DFT results

a-SiO$_2$ (4.1 OH/nm²), band of the Hf-O stretch of OH bonded to Hf (one mode per cell) at the reacting site after the step (O)2HfCl2* + H2O → (O)2HfCl(OH)* + HCl (earlier: HfCl4 binds at O-H and loses Cl as HCl, then the grafted group loses Cl as HCl to another O-H), 1.5 nm² cell | rev-vdW-DF2 (remark: not checked against measurements; one small patch, and a learned potential made the glass; the product may have lower forms; less sure, as it couples to atoms that were held) | IR intensity per cell with the field normal to the surface: 100 km/mol